Formula & Symmetry & Method & Energy of formation [eV per atom] \\
\hline
Pd2 Sc1 Zn2 & P$\bar{3}$m1, #164 & DFT-PBEsol & -0.52 \\